Calculated properties

At the DFT (PBEsol) level, ZnMoPt6 (P4/mmm) shows a single-crystal elastic constant C33 of 364.4 GPa, a single-crystal elastic constant C44 of 125.1 GPa, a Voigt-Reuss-Hill Poisson ratio ν_VRH of 0.325, a polycrystalline P-wave velocity of 4.672 km s⁻¹, a polycrystalline transverse sound velocity of 2.380 km s⁻¹ and a Debye temperature derived from elastic moduli of 323.6 K.
At the PBEsol+D4 level, Na6OTe2 (P-3m1) shows a single-crystal elastic constant C33 of 44.06 GPa, a single-crystal elastic constant C44 of 18.91 GPa, a Voigt-Reuss-Hill Poisson ratio ν_VRH of 0.239, a polycrystalline P-wave velocity of 3.876 km s⁻¹, a polycrystalline transverse sound velocity of 2.268 km s⁻¹ and a Debye temperature derived from elastic moduli of 264.7 K.
According to DFT (PBEsol), ordered Cd2PdGa0.5Al0.5 (P-6m2) has a single-crystal elastic constant C33 of 168.2 GPa, a single-crystal elastic constant C44 of 47.50 GPa, a Voigt-Reuss-Hill Poisson ratio ν_VRH of 0.302, a polycrystalline P-wave velocity of 4.379 km s⁻¹, a polycrystalline transverse sound velocity of 2.333 km s⁻¹ and a Debye temperature derived from elastic moduli of 296.2 K.
According to DFT (PBEsol), SrAgLiSi2 (I-4m2) has a single-crystal elastic constant C33 of 111.8 GPa, a single-crystal elastic constant C44 of 50.97 GPa, a Drude ħω_p (rms average over x, y and z) of 4.722 eV, a Drude plasma frequency for light polarized in the basal plane of 4.425 eV, a c-axis Drude plasma frequency of 5.266 eV and an orientationally averaged ρλ figure of merit of 15.69 10⁻¹⁶ Ω m².
At the HSE06 hybrid DFT level, Y3Pt2Ga (P4/mmm) shows a single-crystal elastic constant C33 of 155.0 GPa, a single-crystal elastic constant C44 of 41.35 GPa, a Voigt-Reuss-Hill Poisson ratio ν_VRH of 0.312, a polycrystalline P-wave velocity of 4.004 km s⁻¹, a polycrystalline transverse sound velocity of 2.093 km s⁻¹ and a Debye temperature derived from elastic moduli of 249.2 K.
According to r2SCAN meta-GGA, ordered GaP0.6As0.4 (I-4m2) has a single-crystal elastic constant C33 of 132.4 GPa, a single-crystal elastic constant C44 of 69.00 GPa, a Voigt-Reuss-Hill Poisson ratio ν_VRH of 0.230, a Vickers hardness HV from an empirical formula of 8.185 GPa, a polycrystalline P-wave velocity of 5.773 km s⁻¹ and a polycrystalline transverse sound velocity of 3.420 km s⁻¹.
According to optB88-vdW, Sn6SiC (P3m1) has a single-crystal elastic constant C33 of 95.26 GPa, a single-crystal elastic constant C44 of 20.98 GPa, a Voigt-Reuss-Hill Poisson ratio ν_VRH of 0.275, a Vickers hardness HV from an empirical formula of 3.386 GPa, a polycrystalline P-wave velocity of 3.714 km s⁻¹ and a polycrystalline transverse sound velocity of 2.068 km s⁻¹.
According to DFT (PBEsol), Ti5Ru4Al (P4/mmm) has a single-crystal elastic constant C33 of 259.3 GPa, a single-crystal elastic constant C44 of 96.80 GPa, a Voigt-Reuss-Hill Poisson ratio ν_VRH of 0.290, a polycrystalline P-wave velocity of 6.504 km s⁻¹, a polycrystalline transverse sound velocity of 3.539 km s⁻¹ and a Debye temperature derived from elastic moduli of 482.7 K.
At the DFT (PBEsol) level, MgTl2Se4 (P-42m) shows a single-crystal elastic constant C33 of 33.42 GPa, a single-crystal elastic constant C44 of 19.70 GPa, a Voigt-Reuss-Hill Poisson ratio ν_VRH of 0.290, a polycrystalline P-wave velocity of 2.764 km s⁻¹, a polycrystalline transverse sound velocity of 1.502 km s⁻¹ and a Debye temperature derived from elastic moduli of 163.1 K.
At the DFT (PBEsol) level, PbTa2O6 (P4/mmm) shows a single-crystal elastic constant C33 of 401.9 GPa, a single-crystal elastic constant C44 of 57.76 GPa, a Voigt-Reuss-Hill Poisson ratio ν_VRH of 0.312, a polycrystalline P-wave velocity of 6.185 km s⁻¹, a polycrystalline transverse sound velocity of 3.236 km s⁻¹ and a Debye temperature derived from elastic moduli of 448.9 K.
According to rev-vdW-DF2, As2S2Se (R-3m) has a single-crystal elastic constant C33 of 44.58 GPa, a single-crystal elastic constant C44 of 26.47 GPa and a Voigt-Reuss-Hill Poisson ratio ν_VRH of 0.227.
According to BEEF-vdW, YAg2Si2 (I4/mmm) has a single-crystal elastic constant C33 of 161.6 GPa, a single-crystal elastic constant C44 of 61.82 GPa, a Voigt-Reuss-Hill Poisson ratio ν_VRH of 0.268, a polycrystalline P-wave velocity of 5.081 km s⁻¹, a polycrystalline transverse sound velocity of 2.860 km s⁻¹ and a Debye temperature derived from elastic moduli of 356.3 K.